formula, space group, method, absorption threshold for vertical transitions at α = 1 μm⁻¹ [eV], theoretical onset–gap separation (E_onset − E_gap) [eV], absorption threshold for vertical transitions at α = 10 μm⁻¹ [eV], direct absorption coefficient at 589 nm [per μm], maximum theoretical PV efficiency for a 0.5-micrometer-thick absorber (direct absorption only) [%]
iodopyromorphite (IO12P3Pb5), -, r2SCAN shifted to the HSE06 gap, 4.21, 1.04, 4.62, 0.00, 0.1
Tl2Ta2(HP5O16)(PO4)2, P21/m, r2SCAN shifted to the HSE06 gap, 4.49, 0.19, 5.29, 0.00, 0.0
F12FeH3K4Na2, #3, r2SCAN+U shifted to the HSE06 gap, 6.43, 1.13, 6.67, 0.00, 0.0
Rb2TcClF5, I4mm, r2SCAN shifted to the HSE06 gap, 4.30, 0.07, 5.88, 0.00, 0.0
C16H14N2O3S, P-1, r2SCAN+rVV10 shifted to the HSE06 gap, 3.69, 0.19, 3.74, 0.00, 0.7
Bi6ScNb3O18, P1, r2SCAN shifted to the HSE06 gap, 4.40, 0.59, 4.79, 0.00, 0.0
C32H30Cl4N4O4, P-1, r2SCAN+rVV10 shifted to the HSE06 gap, 5.03, 0.30, 5.20, 0.00, 0.0
lithium thallium silver bromide LiTlAgBr3, #11, r2SCAN+rVV10 shifted to the HSE06 gap, 3.42, 0.26, 4.41, 0.00, 1.6
NaYP2O7, P21, r2SCAN shifted to the HSE06 gap, 8.04, 0.76, 8.26, 0.00, 0.0
Ba2V3F10, C2/m, r2SCAN+U shifted to the HSE06 gap, 4.65, 0.70, 5.77, 0.00, 0.0
C13H14N2O2, P-1, r2SCAN+rVV10 shifted to the HSE06 gap, 4.42, 0.02, 4.62, 0.00, 0.0
CsMnN3O6, #146, r2SCAN+U shifted to the HSE06 gap, 4.14, 0.08, 4.25, 0.00, 0.0